First-principles data

Q: What does PBE+U give for orthorhombic perovskite yttrium cobaltite?
A: The enthalpy of formation is -2.65 eV atom⁻¹.

Task: estimate the DFT-PBEsol result for Ba2Sc2CAs2 (P-6m2).
Answer: enthalpy of formation -0.37 eV atom⁻¹